Simulation summary

Crystal, Symmetry, Case, Functional, Remark, Result
CuZnSb, Cmcm, on the lattice of CuZnBi, rVV10, without LO-TO splitting, ω_max(Γ) 209 1/cm
Ga3AlP2Sb2, Amm2, -, PET-OMat-S (machine-learned potential), -, formation enthalpy -0.24 eV per atom
GaNbSc2C, P4/mmm, -, HSE06 hybrid DFT, -, lowest zone-center optical phonon frequency (negative if imaginary) 114.3 1/cm
BaLa2Ga3, P4/mmm, -, MACE-MPA-0 (machine-learned potential), without LO-TO splitting, ω_max(Γ) 117 1/cm
Al2GaN3, I-4m2, "ε_[001] = -4.5%, uniaxial", r2SCAN meta-GGA, -, a 3.176 angstrom; cell parameter along the c axis 12.62 angstrom; calculated density 4.326 g cm⁻³; mean NN distance 1.894 angstrom; shortest center-to-vertex distance in the Al coordination polyhedron 1.884 angstrom; longest Al–X distance (X = first-shell neighbor) 1.889 angstrom
Bi2InTlS4, R-3m, (1+1) SL, AM05, -, average volume per atom 26.2 Å³/atom
Bi3AlGa3As, Pm, -, r2SCAN meta-GGA, -, calculated density 6.569 g cm⁻³; mean NN distance 2.611 angstrom; a 7.579 angstrom; b-axis length 4.374 angstrom; cell parameter along the c axis 7.588 angstrom; cell angle beta (conventional cell) 109.5 degrees
Sc4Sb3Se, Pm-3m, fixed Sc4As3Se cell, r2SCAN meta-GGA, -, calculated E_gap 0.00 eV
ZnHf2N, R-3m, ε_biax = -2.4% in the (0001) plane, r2SCAN meta-GGA, -, εzz (z normal to the (0001) plane) 2.096 %
Ga2STe2, Imm2, -, HISS, -, calculated E_gap 2.70 eV
Al7InAs5P3, R3m, -, r2SCAN meta-GGA, -, average volume per atom 22.6 Å³/atom
ordered Zn0.5Hg0.5S, Pmn2_1, -, PET-OMAD-S (machine-learned potential), -, polycrystalline shear wave velocity 1.658 km/s; θD from elastic constants 195.2 K